1. AlMe3 adsorbed on GaN(10-10), with one OH on each top Ga and one H on each top N, intact molecule, surface coverage 1.01 nm^-2: RPBE-D3//r2SCAN+rVV10 (remark: not checked against measurements) E(adsorbate/surface) − E(surface) − ½E(Al2Me6) -0.81 eV
2. AlMe2Cl adsorbed on bare α-Al2O3(1-102), intact molecule, surface coverage 0.82 nm^-2: HSE06-D3//r2SCAN+rVV10 (remark: not checked against measurements) energy of adsorption from one-half of an isolated [(CH3)2AlCl]2 molecule -2.56 eV
3. AlMe2Cl adsorbed on amorphous SiO2 with 4.1 F per nm², intact molecule, surface coverage 0.69 nm^-2: r2SCAN+rVV10 (remark: not checked against measurements; one small patch, and a learned potential made the glass; the surface is metastable, as it has a lower form; at best metastable, as a reacted form is lower in r2SCAN+rVV10) energy of adsorption from one-half of an isolated [(CH3)2AlCl]2 molecule 0.01 eV
4. BH3/Si(100)-p(2×2), clean surface with buckled dimers, intact molecule, surface coverage 0.85 nm^-2: r2SCAN+rVV10 (remark: this method missed its lab check; partly dissociated, with a bond stretched by over 18%) adsorption energy using one-half the total energy of free B2H6 as the zero -1.12 eV
5. one CO2 molecule on free-standing monolayer h-BN with a ten-atom hole (two fused rings) whose 8 rim atoms each carry one H, the relaxed defect's two sides differ, and one is called the upper: rev-vdW-DF2 on r2SCAN+rVV10 geometries (remark: r2SCAN+rVV10 missed its lab check on the few such cases measured) adsorption energy (in its physisorption well on the upper side, negative if bound) -0.201 eV